Formula	Space group	Method	Remark	Formation energy referenced to the P21/m phases of BaN6 and CaN6 [meV per atom]
ordered Ba0.5Ca0.5N6	Pm, #6	vdW-DF	doubtful: the cell and its end members may not have kept one structure	20.27